DFT results

With r²SCAN+rVV10, we obtain for La2N2S [C2/c, #15] a r2SCAN-BTE κl ∥ a at 300 K of 3.90 W/m-K, a κL along b at 300 K (r2SCAN, phonon BTE) of 4.18 W/m-K, a lattice thermal conductivity along [001] at 300 K obtained by solving the BTE with r2SCAN force constants of 4.32 W/m-K, a MFP below which phonons contribute 50% of κ_lat at 300 K (r²SCAN, BTE) of 36.0 nm, a r2SCAN-BTE orientationally averaged lattice thermal conductivity at 300 K in the isotopically pure limit of 4.20 W/m-K and a four-phonon contribution to the total scattering rate of heat-carrying phonons at 300 K (BTE, r2SCAN) of 4.8 %.

Calculations on LaZnPO [P4/nmm, #129] with DFT (r2SCAN) yield a r2SCAN-BTE κl ∥ a at 300 K of 10.04 W/m-K, a κL along b at 300 K (r2SCAN, phonon BTE) of 10.04 W/m-K, a lattice thermal conductivity along [001] at 300 K obtained by solving the BTE with r2SCAN force constants of 3.73 W/m-K, a MFP below which phonons contribute 50% of κ_lat at 300 K (r²SCAN, BTE) of 30.1 nm, a r2SCAN-BTE orientationally averaged lattice thermal conductivity at 300 K in the isotopically pure limit of 8.05 W/m-K and a four-phonon contribution to the total scattering rate of heat-carrying phonons at 300 K (BTE, r2SCAN) of 6.8 %.

Calculations on ZnInPS [R3m, #160] with DFT (r2SCAN) yield a r2SCAN-BTE κl ∥ a at 300 K of 12.41 W/m-K, a κL along b at 300 K (r2SCAN, phonon BTE) of 12.41 W/m-K, a lattice thermal conductivity along [001] at 300 K obtained by solving the BTE with r2SCAN force constants of 15.18 W/m-K, a MFP below which phonons contribute 50% of κ_lat at 300 K (r²SCAN, BTE) of 168.4 nm, a r2SCAN-BTE orientationally averaged lattice thermal conductivity at 300 K in the isotopically pure limit of 13.53 W/m-K and a four-phonon contribution to the total scattering rate of heat-carrying phonons at 300 K (BTE, r2SCAN) of 14.6 %.

Calculations on Mg4ZnO5 [C2/m] with DFT (r2SCAN) yield a r2SCAN-BTE κl ∥ a at 300 K of 15.70 W/m-K, a κL along b at 300 K (r2SCAN, phonon BTE) of 21.11 W/m-K, a lattice thermal conductivity along [001] at 300 K obtained by solving the BTE with r2SCAN force constants of 13.97 W/m-K, a MFP below which phonons contribute 50% of κ_lat at 300 K (r²SCAN, BTE) of 53.5 nm, a r2SCAN-BTE orientationally averaged lattice thermal conductivity at 300 K in the isotopically pure limit of 16.85 W/m-K and a four-phonon contribution to the total scattering rate of heat-carrying phonons at 300 K (BTE, r2SCAN) of 8.0 %.

Calculations on rhombohedral holmium oxyfluoride with DFT (r2SCAN) yield a r2SCAN-BTE κl ∥ a at 300 K of 7.50 W/m-K, a κL along b at 300 K (r2SCAN, phonon BTE) of 7.50 W/m-K, a lattice thermal conductivity along [001] at 300 K obtained by solving the BTE with r2SCAN force constants of 5.12 W/m-K, a MFP below which phonons contribute 50% of κ_lat at 300 K (r²SCAN, BTE) of 22.2 nm, a r2SCAN-BTE orientationally averaged lattice thermal conductivity at 300 K in the isotopically pure limit of 6.71 W/m-K and a four-phonon contribution to the total scattering rate of heat-carrying phonons at 300 K (BTE, r2SCAN) of 5.0 %.

Calculations on Ba3Sn2 [P43212] with DFT (r2SCAN) yield a r2SCAN-BTE κl ∥ a at 300 K of 0.72 W/m-K, a κL along b at 300 K (r2SCAN, phonon BTE) of 0.72 W/m-K, a lattice thermal conductivity along [001] at 300 K obtained by solving the BTE with r2SCAN force constants of 0.71 W/m-K, a MFP below which phonons contribute 50% of κ_lat at 300 K (r²SCAN, BTE) of 17.9 nm, a r2SCAN-BTE orientationally averaged lattice thermal conductivity at 300 K in the isotopically pure limit of 0.72 W/m-K and a four-phonon contribution to the total scattering rate of heat-carrying phonons at 300 K (BTE, r2SCAN) of 7.0 %.

With DFT (r2SCAN), we obtain for La4O4Se2S [Amm2, #38] a r2SCAN-BTE κl ∥ a at 300 K of 3.98 W/m-K, a κL along b at 300 K (r2SCAN, phonon BTE) of 5.61 W/m-K, a lattice thermal conductivity along [001] at 300 K obtained by solving the BTE with r2SCAN force constants of 2.16 W/m-K, a MFP below which phonons contribute 50% of κ_lat at 300 K (r²SCAN, BTE) of 13.9 nm, a r2SCAN-BTE orientationally averaged lattice thermal conductivity at 300 K in the isotopically pure limit of 3.94 W/m-K and a four-phonon contribution to the total scattering rate of heat-carrying phonons at 300 K (BTE, r2SCAN) of 6.4 %.

Calculations on Cr4SnS8 [F-43m, #216] with DFT (r2SCAN) (remark: without scattering by spins) yield a r2SCAN-BTE κl ∥ a at 300 K of 14.37 W/m-K, a κL along b at 300 K (r2SCAN, phonon BTE) of 14.37 W/m-K, a lattice thermal conductivity along [001] at 300 K obtained by solving the BTE with r2SCAN force constants of 14.37 W/m-K, a r2SCAN-BTE orientationally averaged lattice thermal conductivity at 300 K in the isotopically pure limit of 14.68 W/m-K and a lattice thermal conductivity along the most conductive direction at 300 K (BTE, r2SCAN) of 14.37 W/m-K.